Computed values

Task: estimate the r²SCAN+SOC result for the (100) surface of tetragonal Ir-Pd-Zn-Sn compound IrPdZnSn (I-4m2, no. 119) (slab thickness = 12.4 Å).
Answer: electron work function 4.60 eV

Task: estimate the AM05 result for a film, in (100) orientation, of W-Ag-Cu compound WAgCu (thickness of about 11 Å, with substitution of the outermost Ag by Au).
Answer: electron work function 4.27 eV

Task: estimate the HSE06 result for the (10-10) surface of TaAu5 (P-62m) (4.3 Å film).
Answer: electron work function 5.09 eV

Task: estimate the r2SCAN result for the (10-10) surface of Sr2Mg6Zn3 (P-62m) (7.4 Å film).
Answer: electron work function 3.27 eV